Computed values

Q: What does hybrid DFT (HSE06) give for monoclinic V6Pd3NiAg2 (space group #12)?
A: The E_form is 0.04 eV atom⁻¹.